| Compound | Space group | Case | measured | Theory | Remark | ΔH<sub>f</sub> [eV per atom] |
|---|---|---|---|---|---|---|
| Y<sub>3</sub>Sc<sub>4</sub>N<sub>7</sub> | R3m | - | - | optB88-vdW | doubtful: it includes the strain energy of another functional's geometry | -2.12 |
| NbSn<sub>2</sub>S<sub>3</sub>Se<sub>3</sub> | P3m1 | - | - | GGA-PBE | doubtful: it includes the strain energy of another functional's geometry | -0.45 |
| TiZrO<sub>4</sub> | I4<sub>1</sub>/a | - | TiZrO4 (Pbcn): formation enthalpy = -2024.1 kJ/mol (298 K) | GGA-PBEsol | - | -3.35 |
| HfCrN<sub>2</sub> | P-6m2 | - | - | r²SCAN | doubtful: it includes the strain energy of another functional's geometry | -0.88 |
| ScSbSe<sub>2</sub>Te | R3m | - | - | vdW-DF-cx | doubtful: it includes the strain energy of another functional's geometry | -0.86 |
| Bi<sub>2</sub>Se<sub>3</sub> | - | two-dimensional crystal | - | PBE+D3(BJ) | - | -0.33 |
| HfSnS4 | P3m1 | - | - | PBE+D3(BJ) | - | -1.11 |
| cubic antiperovskite Sr<sub>3</sub>SnO | - | - | - | LDA | - | -1.85 |
| ZnSbS | Pnma | - | - | r²SCAN | - | -0.36 |
| Pb<sub>2</sub>ZrSnO<sub>6</sub> | Pmm2 | - | - | GGA-PBEsol | - | -2.04 |
| Pb<sub>3</sub>HfTi<sub>2</sub>O<sub>9</sub> | Cmmm | - | - | GGA-PBE | doubtful: it includes the strain energy of another functional's geometry | -2.36 |
| RuNiGe<sub>4</sub> | R-3m | - | - | r²SCAN | - | -0.07 |
| LiAsBr<sub>4</sub> | C2/m | - | - | LDA | - | -1.10 |
| Sr<sub>2</sub>HfSnO<sub>6</sub> | I4/m | - | - | GGA-PBE | doubtful: it includes the strain energy of another functional's geometry | -2.83 |
| NbTaCo<sub>2</sub> | P4/mmm | - | - | GGA-PBEsol | doubtful: it includes the strain energy of another functional's geometry | -0.06 |
| Hg<sub>2</sub>Zn<sub>4</sub>Se<sub>3</sub>Te<sub>3</sub> | P3m1 | - | - | r2SCAN+D3(BJ) | - | -0.48 |
| Mn6Pt5Ni | Pmmm | - | - | SCAN | doubtful: it includes the strain energy of another functional's geometry | -0.64 |
| MgHgSeTe | P3m1 | - | - | GGA-PBEsol | - | -0.53 |
| Pb<sub>2</sub>ZrRuO<sub>6</sub> | R3m | - | - | GGA-PBE | - | -1.74 |
| NaLi<sub>6</sub>Sc | R-3m | - | - | PET-OMat-S (machine-learned potential) | - | 0.14 |
| Sr<sub>6</sub>CN<sub>2</sub>Te | P4/mmm | - | - | vdW-DF-C09 | doubtful: it includes the strain energy of another functional's geometry | -0.69 |
| Fe7Ge4 | P-6m2 | - | - | LDA | doubtful: it includes the strain energy of another functional's geometry | -0.11 |
| rutile HfO<sub>2</sub> | P4<sub>2</sub>/mnm | - | HfO2 (monoclinic, P21/c): formation enthalpy = -1144.7 kJ/mol, or -3.9547 eV/atom (298 K) | revPBE | doubtful: it includes the strain energy of another functional's geometry | -3.25 |
| AuBiTe<sub>2</sub> | R3m | - | - | r²SCAN | doubtful: it includes the strain energy of another functional's geometry | 0.05 |